First-principles data

With vdW-DF-cx, we obtain for YInO3 (R32) an average electron effective mass of 0.32 m₀.
With GGA-PBEsol, we obtain for SrPbHf2O6 (P4/mmm) (remark: doubtful) an average electron effective mass of 0.46 m₀.